1. Mg2PbSnSe4 (Pmm2): r²SCAN calculated largest spacing between adjacent energy levels near the Fermi level 0.986 eV, calculated E$_{LUMO}$ − E$_{HOMO}$ 0.986 eV
2. indium(I) sulfide (P31m, #157), (10$\bar{1}$0) face, film 5.7 angstroms in thickness: DFT-LDA calculated energy gap 0.4 eV
3. HfZrTiPd$_2$Ni$_2$As$_4$ (Pm, #6), Sb$_{As}$ (8-fold site), site fraction 1/16: HSE calculated E$_{LUMO}$ − E$_{HOMO}$ 0.000 eV
4. BaAg$_2$InSn (Imm2, #44), (010) face, film 9.6 angstroms in thickness: r²SCAN avg. NN distance r$_{NN}$ 2.925 Å, film thickness (nucleus to nucleus) 7.703 Å, minimum interatomic distance 2.742 Å
5. Fr$_2$ZnTe$_2$ (C2/c, #15), neutral V$_{Zn}$, 30 atoms per supercell, pure elements as reference: r²SCAN E$_f$ 2.7 eV
6. V3SiC (Pnma), (001) surface, 5.6 Å film: HSE WF 4.2 eV
7. Ta$_8$Ir (I4/mmm, #139), (110) face, film 20.5 angstroms in thickness: r²SCAN avg. NN distance r$_{NN}$ 2.789 Å, film thickness (nucleus to nucleus) 18.22 Å, minimum interatomic distance 2.702 Å
8. Ca$_2$ScAg$_3$ (P4/mmm, #123), Cd$_{Ag}$ (14-fold site), site fraction 1/12: r²SCAN ΔE$_{sub}$ 0.0 eV
9. HfPtSi (P21/m): PET-OMat-S (machine-learned potential) isotropic shear modulus μ (Hill approximation) 92.43 GPa, E$_{VRH}$ 238.1 GPa, Poisson's ratio (Voigt–Reuss–Hill average) 0.288, polycrystalline P-wave velocity 4.765 km s⁻¹, aggregate shear-wave velocity V$_S$ 2.600 km s⁻¹, Debye temperature Θ$_D$ from the average sound velocity 340.8 K
10. NaMg$_2$AlS$_4$ (I$\bar{4}$2m, #121), (100) face, film 12.0 angstroms in thickness: GGA-PBEsol ionization energy 6.1 eV
11. Y4Ge2N (I4/mmm), (001) surface, 7.5 Å film: HSE WF 2.6 eV
12. LaBiO$_2$Se (P2$_1$/m, #11), (010) face, film 8.1 angstroms in thickness: r²SCAN E$_{vac}$ − E$_{CBM}$ 1.8 eV